Calculated properties

Crystal  Space group  Functional  Result
YSc(BO3)2  R-3  r²SCAN  average on-site harmonic force constant for yttrium 202 N/m; average on-site harmonic force constant for scandium 245 N/m; average on-site harmonic force constant for boron 614 N/m; average on-site harmonic force constant for oxygen 319 N/m
half-Heusler MgCuBi  F-43m  r²SCAN  average on-site harmonic force constant for magnesium 52 N/m; average on-site harmonic force constant for copper 72 N/m; average on-site harmonic force constant for bismuth 104 N/m
YSF  R-3m  r²SCAN  average on-site harmonic force constant for yttrium 159 N/m; average on-site harmonic force constant for sulfur 112 N/m; average on-site harmonic force constant for fluorine 108 N/m
Na2SnO3  C2/c  r²SCAN  average on-site harmonic force constant for sodium 72 N/m; average on-site harmonic force constant for tin 409 N/m; average on-site harmonic force constant for oxygen 182 N/m
CaScO(BO3)  Pnma  r²SCAN  average on-site harmonic force constant for calcium 150 N/m; average on-site harmonic force constant for scandium 248 N/m; average on-site harmonic force constant for boron 616 N/m; average on-site harmonic force constant for oxygen 283 N/m
CaLa2Se4  I-42d  r²SCAN+rVV10  average on-site harmonic force constant for calcium 59 N/m; average on-site harmonic force constant for lanthanum 109 N/m; average on-site harmonic force constant for selenium 87 N/m
Ba3V4O13  C2/c  r²SCAN  average on-site harmonic force constant for barium 83 N/m; average on-site harmonic force constant for vanadium 813 N/m; average on-site harmonic force constant for oxygen 246 N/m
Ca2(O2)F2  C2/m  r²SCAN  average on-site harmonic force constant for calcium 143 N/m; average on-site harmonic force constant for oxygen 198 N/m; average on-site harmonic force constant for fluorine 90 N/m
Sr3Cr(BO3)3  R-3  r²SCAN+U  average on-site harmonic force constant for strontium 123 N/m; average on-site harmonic force constant for chromium 362 N/m; average on-site harmonic force constant for boron 608 N/m; average on-site harmonic force constant for oxygen 309 N/m
InTe  P-6m2  r²SCAN+rVV10  average on-site harmonic force constant for indium 111 N/m; average on-site harmonic force constant for tellurium 95 N/m
DyCuCd  P-62m  r²SCAN  average on-site harmonic force constant for dysprosium 78 N/m; average on-site harmonic force constant for copper 68 N/m; average on-site harmonic force constant for cadmium 78 N/m
Nd3SbO7  Cmcm  r²SCAN  average on-site harmonic force constant for neodymium 209 N/m; average on-site harmonic force constant for antimony 553 N/m; average on-site harmonic force constant for oxygen 183 N/m
KP  P212121  r²SCAN+rVV10  average on-site harmonic force constant for potassium 35 N/m; average on-site harmonic force constant for phosphorus 121 N/m
ordered ZnTe0.8Se0.2  P3m1  r²SCAN+rVV10  average on-site harmonic force constant for zinc 91 N/m; average on-site harmonic force constant for tellurium 131 N/m; average on-site harmonic force constant for selenium 109 N/m
SrCrF4  I4/mcm  r²SCAN+U  average on-site harmonic force constant for strontium 139 N/m; average on-site harmonic force constant for chromium 250 N/m; average on-site harmonic force constant for fluorine 100 N/m
KLiYF5  P21/c  r²SCAN  average on-site harmonic force constant for potassium 52 N/m; average on-site harmonic force constant for lithium 75 N/m; average on-site harmonic force constant for yttrium 278 N/m; average on-site harmonic force constant for fluorine 95 N/m
Na4TiO4  P-1  r²SCAN  average on-site harmonic force constant for sodium 63 N/m; average on-site harmonic force constant for titanium 594 N/m; average on-site harmonic force constant for oxygen 185 N/m
Pt2GeO6  C2/m  r²SCAN+rVV10  average on-site harmonic force constant for platinum 743 N/m; average on-site harmonic force constant for germanium 357 N/m; average on-site harmonic force constant for oxygen 277 N/m
TiRhSi  Pnma  r²SCAN  average on-site harmonic force constant for titanium 124 N/m; average on-site harmonic force constant for rhodium 208 N/m; average on-site harmonic force constant for silicon 204 N/m
Sc5Ge4  Pnma  r²SCAN  average on-site harmonic force constant for scandium 108 N/m; average on-site harmonic force constant for germanium 112 N/m
TlFe3(SO4)2(OH)6  R-3m  r²SCAN+U  average on-site harmonic force constant for thallium 49 N/m; average on-site harmonic force constant for iron 262 N/m; average on-site harmonic force constant for hydrogen 268 N/m; average on-site harmonic force constant for sulfur 1189 N/m; average on-site harmonic force constant for oxygen 369 N/m
PdZrF6  P-31c  r²SCAN  average on-site harmonic force constant for palladium 219 N/m; average on-site harmonic force constant for zirconium 440 N/m; average on-site harmonic force constant for fluorine 119 N/m
TlAlS2  C2/c  r²SCAN+rVV10  average on-site harmonic force constant for thallium 23 N/m; average on-site harmonic force constant for aluminum 209 N/m; average on-site harmonic force constant for sulfur 134 N/m
Bi2Se3  P21/m  r²SCAN+rVV10  average on-site harmonic force constant for bismuth 89 N/m; average on-site harmonic force constant for selenium 73 N/m